DFT results

Ni2Ta2GeSi [Pmc2_1, No. 26] | LDA | electronic density of states near the Fermi level (within about 0.4 eV): 0.563 states/eV per atom
Al2Co [Fddd, No. 70] | BEEF-vdW | electronic density of states near the Fermi level (within about 0.4 eV): 0.657 states/eV per atom
V3GaO8 [Cm], spins ferromagnetic | HSE06 | largest single-site spin moment (m_max): 1.002 Bohr magnetons
ZrNiGeAs [P4/nmm, No. 129], at 4 GPa | PBEsol | length of lattice vector a: 3.684 Å | lattice constant c: 9.020 Å | D_calc: 8.070 g/cc | average nearest-neighbor distance: 2.519 Å | minimum first-shell distance around Zr: 2.745 Å | longest Zr bond length in the first coordination shell: 2.984 Å
GaNiSc [P-62m, No. 189], -3% uniaxial strain along [1-100] | r2SCAN (remark: doubtful) | electronic density of states near the Fermi level (within about 0.2 eV): 0.650 states/eV per atom | strain energy: 5.319 meV atom⁻¹
TaZrSe2Te2 [P-3m1, No. 164], at 2 GPa | r²SCAN+D3(BJ) | cell volume per atom: 24.8 Å^3/atom
Hf3ZrCu4 [P4/mmm] | WC (remark: doubtful) | largest single-site spin moment (m_max): 0.195 Bohr magnetons
Al4Ga4TeSe7 [P3m1, No. 156], -0.75% biaxial strain in the (0001) plane | PET-MAD-S 1.6+D3(BJ) (machine-learned potential) | strain energy: 1.036 meV atom⁻¹ | avg. in-plane stress (+ = tension): -0.893 GPa
Sc2SnN3 [P-3m1] | PBEsol | electronic density of states near the Fermi level (within about 0.2 eV): 0.231 states/eV per atom
In3Al2P2Sb3 [R3m] | PET-OMat-S (machine-learned potential) | B0: 48 GPa
Pt3Rh3IrFe2 [Cm, No. 8], +1% biaxial strain in the (010) plane | PBEsol (remark: not the ground state) | longest Rh bond length in the first coordination shell: 2.755 Å | relative change in the (010) interplanar spacing: -1.136 %
Sr2Zn3Ga4Pb [P-4m2], -0.8% uniaxial strain along [110] | PBEsol | electronic density of states near the Fermi level (within about 0.2 eV): 0.334 states/eV per atom | strain energy: 0.422 meV atom⁻¹ | tension-positive uniaxial stress: -0.675 GPa
ScCo2 [Fd-3m] | MACE-MPA-0 (machine-learned potential) (remark: without LO-TO splitting) | highest phonon wavenumber at q = 0 (without LO–TO splitting): 299 cm^-1
CaH2Te2 [P-3m1, No. 164] | HISS | calculated band-gap energy: 3.27 eV
Nb2Zr2Si3 [C2/m, No. 12] | PET-OMat-S (machine-learned potential) | cell volume per atom: 18.2 Å^3/atom
GaAl [R-3m, No. 166], -1.5% biaxial strain in the (0001) plane | OFR2 (remark: doubtful: the k-mesh, or the interpolation on it, may be too coarse) | strain energy: 4.818 meV atom⁻¹ | avg. in-plane stress (+ = tension): -2.409 GPa